Computed values

ωB97M-V/SMD//B3LYP-D4 run on wet-etch reaction in which liquid water breaks the Si-Si bond of silicon modeled as a SiF3-Si(OH)3 cluster, pure water, 3 explicit water molecules added, via the associative pathway (remark: this method missed its lab check) finished: G_rel of the reactant complex (RC) at 25 °C, with the infinitely separated reactants set to zero = 1.9 kJ mol⁻¹, free energy of TS1 with respect to the isolated reactants at 25 °C (Si–O formation with 2 H transfers) = 40.9 kJ mol⁻¹, relative Gibbs energy of the intermediate adduct (25 °C, separated reactants taken as zero) = 11.2 kJ mol⁻¹, TS2 free energy referenced to the infinitely separated reactants (Si–Si bond rupture and H transfer, 25 °C) = 88.1 kJ mol⁻¹, relative free energy of the product complex (PC) at 25 °C, with the sum of the isolated reactants set to zero = -119.5 kJ mol⁻¹
ωB97M-V/SMD//B3LYP-D4 run on silicon nitride wet-etch step in which H2O cleaves the Si-N bond of the model cluster Si(OH)3-NHSiH3 in aqueous solution, in water alone, 1 additional explicit solvent water, associative mechanism (remark: this method missed its lab check) finished: G_rel of the reactant complex (RC) at 25 °C, with the infinitely separated reactants set to zero = 13.3 kJ mol⁻¹, free energy of TS1 with respect to the isolated reactants at 25 °C (Si–O formation with 2 H transfers) = 98.7 kJ mol⁻¹, relative Gibbs energy of the intermediate adduct (25 °C, separated reactants taken as zero) = 25.7 kJ mol⁻¹, relative free energy of the product complex (PC) at 25 °C, with the sum of the isolated reactants set to zero = -14.9 kJ mol⁻¹